DFT results

Crystal	Symmetry	System	Theory	Remark	Result
NbRuAl2	P4/mmm	-	PBEsol	-	D(E) averaged from about 0.2 eV below to about 0.2 eV above EF 0.586 states/eV per atom; average Fermi velocity 4.057 10⁵ m/s; shear modulus (VRH average) 98.67 GPa; Hill-averaged Young's modulus 249.8 GPa; elastic constant C11 315.3 GPa; elastic constant C12 103.6 GPa
B3P2N	Cmcm	-	r2SCAN+rVV10	-	volume per atom 13.6 A^3/atom
TaNbPt2Pd8	C2/m	+1.5% uniaxial strain along [100]	CHGNet 0.3.0 (machine-learned potential)	-	strain energy Es 0.608 meV per atom; applied uniaxial stress (σ > 0 for tension) 0.844 GPa
RhV6Si	Pm-3	-	MS-B86bl	-	D(E) averaged from about 0.2 eV below to about 0.2 eV above EF 1.115 states/eV per atom
zinc-blende MgSe	F-43m	-	PET-MAD-S 1.6 (machine-learned potential)	-	volume per atom 26.4 A^3/atom
PtScLiSi	F-43m	-	WC	-	orientationally averaged effective hole mass (harmonic average) 0.367 m0; shear modulus (VRH average) 67.24 GPa; Hill-averaged Young's modulus 172.3 GPa; elastic constant C11 184.5 GPa; elastic constant C12 104.8 GPa
Te3SeO8	Ama2	-	r2SCAN+D3(BJ)	-	crystallographic density Dx 5.179 g/cm3; average nearest-neighbour interatomic distance 1.811 Å; unit-cell edge length a 5.272 Å; lattice constant b 12.04 Å; unit cell dimension c 11.91 Å; average bond length from Se to its 3 closest atoms 1.735 Å
Na3TeO3F3	R3	-	SevenNet-l3i5 (machine-learned potential)	without LO-TO splitting	highest Γ-point phonon frequency 748 cm-1
Al2V2Zr	P4/mbm	-	PBEsol	-	E_form -0.12 eV per atom
TiTa2W3N6	P3m1	-	PBEsol	-	minimum optical phonon frequency ω_min at the Γ point (imaginary modes negative) 59.45 cm-1
W2BiAuO8	P-1	-	HSE06	-	calculated bandgap 3.00 eV
Zn2Ca2SiGe	P-6m2	-	PBEsol	-	volume per atom 20.6 A^3/atom
LaNiN	P42/mmc	-	HSE06	-	D(E) averaged from about 0.2 eV below to about 0.2 eV above EF 0.093 states/eV per atom
Al2BN2P	Imm2	-	r2SCAN	without LO-TO splitting	highest Γ-point phonon frequency 793 cm-1
TaNbMoNi	F-43m	-	r2SCAN	-	D(E) averaged from about 0.2 eV below to about 0.2 eV above EF 1.125 states/eV per atom; average Fermi velocity 3.190 10⁵ m/s; Drude plasma energy ħω_p averaged over directions 5.497 eV; orientationally averaged ρλ figure of merit 6.471 10⁻¹⁶ Ω m²
Al2SeSCl2	Pm	-	HSE06+D3	-	volume per atom 25.3 A^3/atom